crystal & space group & system & theory & remark & result \\
\hline
KSeO$_2$Br & P2$_1$/m & - & SevenNet-0 (machine-learned potential) & - & lowest optical phonon at the zone centre (negative if imaginary) 27.84 cm⁻¹ \\
PbCdTe$_2$ & P3m1 & - & r2SCAN+rVV10 & - & lowest optical phonon at the zone centre (negative if imaginary) 11.53 cm⁻¹ \\
Zn2HfO4 & C2/m & -0.5% biaxial strain in the (010) plane & MACE-MPA-0+D3(BJ) (machine-learned potential) & - & lowest optical phonon at the zone centre (negative if imaginary) 84.18 cm⁻¹ \\
α-ThSi2-type LaGe2 & I41/amd & - & DFT-LDA & - & lowest optical phonon at the zone centre (negative if imaginary) 60.70 cm⁻¹ \\
B2 CoFe & - & (110) biaxial strain, ε = +1.2% & MACE-MPA-0 (machine-learned potential) & - & lowest optical phonon at the zone centre (negative if imaginary) 210.8 cm⁻¹ \\
MnAg$_2$SnTe$_4$ & I$\bar{4}$2m & - & DFT (PBEsol) & - & lowest optical phonon at the zone centre (negative if imaginary) 34.64 cm⁻¹ \\
NiS$_2$ & P$\bar{3}$m1 & - & DFT-LDA & doubtful: it relaxed to a cell whose proportions differ from the given one's by over 8% & lowest optical phonon at the zone centre (negative if imaginary) 219.0 cm⁻¹ \\
Fr$_2$CsAuF$_6$ & Fm$\bar{3}$m & - & PET-MAD-S 1.6 (machine-learned potential) & - & lowest optical phonon at the zone centre (negative if imaginary) -70.32 cm⁻¹ \\
YB & Cmcm & - & HSE03 & - & lowest optical phonon at the zone centre (negative if imaginary) 135.3 cm⁻¹ \\
In$_4$PAsSb$_2$ & Pmm2 & - & DFT (PBEsol) & - & lowest optical phonon at the zone centre (negative if imaginary) 33.18 cm⁻¹; mean lattice thermal conductivity at 300 K 8.038 W/(m K); mean lattice thermal conductivity at 300 K with a single isotope of each element 8.063 W/(m K) \\
Be$_2$Cd$_2$ZnHgS$_6$ & Cm & +0.75% shear, axes [100] and [010] & DFT (PBEsol) & - & lowest optical phonon at the zone centre (negative if imaginary) 27.25 cm⁻¹ \\
V$_2$O$_5$ & P$\bar{1}$ & - & PET-OMat-S+D3(BJ) (machine-learned potential) & - & lowest optical phonon at the zone centre (negative if imaginary) 73.49 cm⁻¹ \\